Computed values

HSE06 on r²SCAN geometries run on amorphous In-Ga-Zn oxide (In:Ga:Zn = 1:2:1), O atom (bonded to 2 Ga and 1 Zn; 3.25 Å from the defect) at an O vacancy holding one H (charge -1; as H on metal; the missing O was bonded to 1 In, 1 Ga and 1 Zn; nearest metals In at 1.6 Å, Zn at 1.9 Å, Ga at 2.1 Å, Ga at 3.1 Å and Ga at 3.3 Å) (remark: such values missed their lab check; a learned potential made the glass; it may ionize in a larger cell; metals trap two of the electrons, and in HSE06 such forms are almost never as stable as charge +1; includes a lasting rearrangement of the glass) finished: quadrupole coupling C_Q of ¹⁷O = 5.54 MHz
HSE06 on r²SCAN geometries run on a-In–Ga–Zn–O with cation ratio In:Ga:Zn = 1:4:1, O atom (bonded to 1 In, 2 Ga and 1 Zn; 2.44 Å from the defect) at interstitial H (charge -1; as a hydroxyl; nearest metals In at 2.4 Å, Ga at 2.5 Å, Ga at 2.7 Å, In at 2.8 Å and In at 2.8 Å) (remark: such values missed their lab check; a learned potential made the glass; metals trap two of the electrons, and in HSE06 such forms are almost never as stable as charge +1; includes a lasting rearrangement of the glass) finished: quadrupole coupling C_Q of ¹⁷O = -4.89 MHz
DFT-r2SCAN run on amorphous In-Ga oxide (In:Ga = 1:5), O atom (bonded to 1 In and 2 Ga; 2.77 Å from the defect) at interstitial H (charge -1; as H on metal; nearest metals Ga at 1.6 Å, Ga at 2.9 Å, In at 3.4 Å, In at 3.4 Å and Ga at 3.5 Å) (remark: such values missed their lab check; a learned potential made the glass; usually not the lowest form at this charge) finished: quadrupole coupling C_Q of ¹⁷O = 5.08 MHz, field-gradient asymmetry η = 0.67
LAK on r²SCAN geometries run on a-In–Ga–Zn–O with cation ratio In:Ga:Zn = 2:3:1, O atom (bonded to 1 In, 1 Ga and 1 Zn; 2.02 Å from the defect) at interstitial H (charge -1; as a hydroxyl; nearest metals Ga at 2.3 Å, Zn at 2.5 Å, Zn at 2.8 Å, Ga at 2.9 Å and In at 2.9 Å) (remark: such values missed their lab check; a learned potential made the glass; it may ionize in a larger cell; metals trap two of the electrons, and in HSE06 such forms are almost never as stable as charge +1) finished: quadrupole coupling C_Q of ¹⁷O = 3.85 MHz